Computed values

adsorbate-free (111) surface of CoSi₂ with Si/Co/Si as its top three atomic layers, surface Si atom (bonded to 3 Co and 3 Si, and to O of the adsorbate; 0.1 Å below the adsorbate-free surface's top heavy atom) beside reacted acetic acid (split into C2H3O (on Co and Si) and OH (on Si)), surface coverage 0.91 nm⁻² by r2SCAN+rVV10 (remark: other products may be lower) -> shortest bond length Si-Co 2.23 Å, longest bond length Si-Co 2.34 Å, shortest bond length Si-Si 2.54 Å, longest bond length Si-Si 2.58 Å, bond length Si-O (to the adsorbate) 1.75 Å